Formula, Symmetry, System, Functional, Remark, Result
ordered WGe0.25Si1.75, "P4mm, tetragonal", "As atom occupying a Si lattice site (site 4 of 5), 1 in 28", r2SCAN+SOC, -, electronic density of states near the Fermi level (within about 0.4 eV) 0.128 states/eV per atom
MoCuAl4, P4/mmm, "W substituting for Mo, 1 in 4", r2SCAN, -, electronic density of states near the Fermi level (within about 0.4 eV) 0.469 states/eV per atom
CaSb3, C2/m, "neutral Ca vacancy, 32-atom cell", PBEsol, -, electronic density of states near the Fermi level (within about 0.4 eV) 0.330 states/eV per atom
Zr3MoRu2Si3, "Cm, monoclinic", -, r2SCAN+D3(BJ), -, electronic density of states near the Fermi level (within about 0.4 eV) 0.333 states/eV per atom
HfZrIrNi, "F-43m, cubic", -, r2SCAN, -, electronic density of states near the Fermi level (within about 0.4 eV) 0.810 states/eV per atom
Mg3Rh3Ge, "R-3m, rhombohedral", "neutral missing Ge atom, 28-atom cell", HISS, -, electronic density of states near the Fermi level (within about 0.4 eV) 0.210 states/eV per atom
NbS, P-3m1, "Pd substituting for Nb, 1 in 18", r2SCAN, -, electronic density of states near the Fermi level (within about 0.4 eV) 0.540 states/eV per atom
Ca2FeO3Br, "P4/nmm, tetragonal", -, rVV10, not the ground state, electronic density of states near the Fermi level (within about 0.4 eV) 0.407 states/eV per atom; maximum local spin moment 3.301 μ_B
Ag5In2Sn, "Pmmm, orthorhombic", -, r2SCAN, "doubtful: the k-mesh, or the interpolation on it, may be too coarse", electronic density of states near the Fermi level (within about 0.4 eV) 0.317 states/eV per atom
Ba4PtAg2, P-1, "neutral Ag vacancy, 35-atom cell", PBEsol, -, electronic density of states near the Fermi level (within about 0.4 eV) 0.635 states/eV per atom
La8Ge5Sn, I-4, "neutral Ge interstitial, 28-atom cell", HSE03, -, electronic density of states near the Fermi level (within about 0.4 eV) 0.400 states/eV per atom
Sr2In7Ge, "P-4m2, tetragonal", "neutral Sr self-interstitial, 30-atom cell", HSE06, -, electronic density of states near the Fermi level (within about 0.4 eV) 0.329 states/eV per atom
Rh2PtIn, "I4/mmm, tetragonal", -, HSE12s, -, electronic density of states near the Fermi level (within about 0.4 eV) 0.808 states/eV per atom
KZrTe2, "R3m, rhombohedral", "Sb atom occupying a Te lattice site (site 2 of 2), 1 in 14", HSEsol, -, electronic density of states near the Fermi level (within about 0.4 eV) 0.390 states/eV per atom
La5Rh2Ge, "Fmmm, orthorhombic", -, r2SCAN, -, electronic density of states near the Fermi level (within about 0.4 eV) 0.850 states/eV per atom
CrB-type ScSi, -, "Ir atom occupying a Si lattice site, 1 in 14", HSE06, -, electronic density of states near the Fermi level (within about 0.4 eV) 0.443 states/eV per atom
ScNb2Al, P4/mmm, "Mg substituting for Sc, 1 in 8", HSE06, -, electronic density of states near the Fermi level (within about 0.4 eV) 0.606 states/eV per atom
CaNi2Zn3, "P6/mmm, hexagonal", -, WC, -, electronic density of states near the Fermi level (within about 0.4 eV) 0.493 states/eV per atom
NiSi2, "Fm-3m, cubic", "Mo atom occupying a Ni lattice site, 1 in 16", LDA, doubtful, electronic density of states near the Fermi level (within about 0.4 eV) 0.315 states/eV per atom
Ru2B3, P63/mmc, "Pd substituting for Ru, 25% Pd", PBEsol, -, electronic density of states near the Fermi level (within about 0.4 eV) 0.301 states/eV per atom
ZrV2SnSe8, "P2/m, monoclinic", "Hf atom occupying a vanadium lattice site (site 1 of 2), 1 in 4", LDA, -, electronic density of states near the Fermi level (within about 0.4 eV) 0.512 states/eV per atom; spin polarization near the Fermi level 50.88 %; total spin magnetic moment of the cell 2.759 μ_B; maximum local spin moment 1.429 μ_B
Cu2ZnGeS2Te2, "Fmm2, orthorhombic", "Ga atom occupying a Ge lattice site, 1 in 4", r2SCAN, -, electronic density of states near the Fermi level (within about 0.4 eV) 0.168 states/eV per atom
ScIrGa, "Pnma, orthorhombic", -, HSE06, -, electronic density of states near the Fermi level (within about 0.4 eV) 0.422 states/eV per atom
SrAg8Ga4, "C2/m, monoclinic", "neutral missing Ag atom (10-fold site), 26-atom cell", PBEsol+D3(BJ), -, electronic density of states near the Fermi level (within about 0.4 eV) 0.331 states/eV per atom